According to ωB97M-V//ωB97X-D3(BJ), the gas-phase dissociation GeH2Et → GeH2 + C2H5 (remark: not checked against measurements) has a D_0 of 1.93 eV. According to PBE0-D3(BJ)//ωB97X-D3(BJ), the reaction SiHF2I(g) → SiHF2(g) + I(g) (remark: not checked against measurements) has a D_0 of 3.31 eV.